Calculated properties

We ran r²SCAN+D3(BJ)-ATM on YInO3 (yttrium indium oxide) (space group Cm) (remark: doubtful: it includes the strain energy of another functional's geometry) and found that its alloy formation enthalpy from the C2/m parent compounds Y2O3 and In2O3 is 15.50 meV atom⁻¹.